With rev-vdW-DF2, we obtain for the CH₂C(C)C(C)CH/Ru(101̄1) adsorption system a net QTAIM charge on the adsorbate of -1.55 e, a ΔΦ upon adsorption (1 adsorbate per 0.93 nm²) of -0.33 eV and a highest harmonic vibrational frequency of the adsorbate of 3032 1/cm.